Task: estimate the LDA result for Ni2GeSi (Pmn2_1, orthorhombic) (remark: doubtful).
Answer: density of states N(E) averaged over approximately E_F ± 0.2 eV 0.256 states/eV per atom

Q: What does PBE give for AgAuCd2Bi2 (R3m, rhombohedral) (+1% biaxial strain in the (0001) plane)?
A: The density of states N(E) averaged over approximately E_F ± 0.2 eV is 0.367 states/eV per atom, the strain energy per atom is 0.814 meV atom⁻¹ and the half-trace of the in-plane stress tensor (compression negative) is 0.604 GPa.

Task: estimate the LDA result for Cs4Sb3Cl3 (Cm, monoclinic).
Answer: density of states N(E) averaged over approximately E_F ± 0.2 eV 1.057 states/eV per atom

Q: What does PBEsol give for RuTiCN (P6_3mc, hexagonal)?
A: The density of states N(E) averaged over approximately E_F ± 0.2 eV is 0.458 states/eV per atom.

Task: estimate the PBEsol result for Hf2Ti2VN5 (I4/mmm, tetragonal).
Answer: density of states N(E) averaged over approximately E_F ± 0.2 eV 0.482 states/eV per atom

Q: What does PBE give for Pt2AuAg (P2/m, monoclinic) (+1.5% biaxial strain in the (001) plane, other dimensions held)?
A: The density of states N(E) averaged over approximately E_F ± 0.2 eV is 0.557 states/eV per atom, the strain energy per atom is 9.488 meV atom⁻¹ and the half-trace of the in-plane stress tensor (compression negative) is 5.832 GPa.

Q: What does vdW-DF-C09 give for NaGaSeTe (P4/mmm, tetragonal)?
A: The density of states N(E) averaged over approximately E_F ± 0.2 eV is 0.722 states/eV per atom and the Fermi-surface average of v_F is 2.873 10⁵ m/s.

Q: What does PBEsol give for WMoC (I-4m2, tetragonal) (-0.8% uniaxial strain along [110])?
A: The density of states N(E) averaged over approximately E_F ± 0.2 eV is 0.411 states/eV per atom, the strain energy per atom is 1.151 meV atom⁻¹ and the tension-positive uniaxial stress is -3.724 GPa.

Q: What does PW91 give for NbCrSi (P3m1, trigonal)?
A: The density of states N(E) averaged over approximately E_F ± 0.2 eV is 0.874 states/eV per atom and the Fermi-surface average of v_F is 3.297 10⁵ m/s.

Task: estimate the optB86b-vdW result for RbWAs2F (P4/mmm).
Answer: density of states N(E) averaged over approximately E_F ± 0.2 eV 0.570 states/eV per atom

Task: estimate the AM05 result for AuNiCd2Pb2 (F222, orthorhombic) (remark: doubtful).
Answer: density of states N(E) averaged over approximately E_F ± 0.2 eV 0.522 states/eV per atom

Q: What does PBE give for VNbCSi (R3m, rhombohedral)?
A: The density of states N(E) averaged over approximately E_F ± 0.2 eV is 0.916 states/eV per atom and the Fermi-surface average of v_F is 3.437 10⁵ m/s.

Q: What does PBEsol give for Ca3GeN (Pm-3m)?
A: The density of states N(E) averaged over approximately E_F ± 0.2 eV is 0.746 states/eV per atom.

Task: estimate the WC result for trinickel aluminide (Fm-3m, cubic) (at 12 GPa).
Answer: density of states N(E) averaged over approximately E_F ± 0.2 eV 0.658 states/eV per atom and Fermi-surface average of v_F 3.248 10⁵ m/s

Task: estimate the PBE result for BaSr3Pb4 (Cm, monoclinic) (+1% biaxial strain in the (001) plane, other dimensions held).
Answer: density of states N(E) averaged over approximately E_F ± 0.2 eV 0.463 states/eV per atom, strain energy per atom 1.464 meV atom⁻¹ and half-trace of the in-plane stress tensor (compression negative) 0.658 GPa

Q: What does r2SCAN give for MoRu (P-6m2, hexagonal)?
A: The density of states N(E) averaged over approximately E_F ± 0.2 eV is 0.833 states/eV per atom and the Fermi-surface average of v_F is 5.360 10⁵ m/s.

Q: What does r2SCAN give for HfTi3N4 (Cmmm, orthorhombic) (+0.75% shear strain between [100] and [010])?
A: The density of states N(E) averaged over approximately E_F ± 0.2 eV is 0.407 states/eV per atom, the strain energy per atom is 0.296 meV atom⁻¹ and the shear component of the stress tensor is 1.238 GPa.

Q: What does LDA give for In (Im-3m)?
A: The density of states N(E) averaged over approximately E_F ± 0.2 eV is 0.447 states/eV per atom, the Fermi-surface average of v_F is 15.46 10⁵ m/s, the c11 is 44.71 GPa, the c12 is 49.37 GPa and the c44 is 11.45 GPa.

Q: What does LDA give for SrZn2Ge2 (I4/mmm) (at 0.5 GPa)?
A: The density of states N(E) averaged over approximately E_F ± 0.2 eV is 0.234 states/eV per atom.

Q: What does PBEsol give for SrCu2As2 (P-3m1)?
A: The density of states N(E) averaged over approximately E_F ± 0.2 eV is 0.659 states/eV per atom.

Q: What does r2SCAN give for ZrSi3C2Ge2 (P3m1, trigonal)?
A: The density of states N(E) averaged over approximately E_F ± 0.2 eV is 0.306 states/eV per atom.

Q: What does r2SCAN give for TiSi2 (Cmcm) (on the lattice of HfSi2)?
A: The density of states N(E) averaged over approximately E_F ± 0.2 eV is 0.283 states/eV per atom.

Task: estimate the PBEsol result for TiVO4 (I-4m2, tetragonal) (-2% biaxial strain in the (110) plane).
Answer: density of states N(E) averaged over approximately E_F ± 0.2 eV 0.496 states/eV per atom, spin polarisation of the electronic states near the Fermi level 86.54 %, maximum site-projected spin moment 0.682 Bohr magnetons, strain energy per atom 5.729 meV atom⁻¹ and half-trace of the in-plane stress tensor (compression negative) -4.282 GPa

Task: estimate the PBEsol result for CdSnSeTe (P3m1) (on the lattice of CdZnSeTe).
Answer: density of states N(E) averaged over approximately E_F ± 0.2 eV 0.209 states/eV per atom and Fermi-surface average of v_F 5.460 10⁵ m/s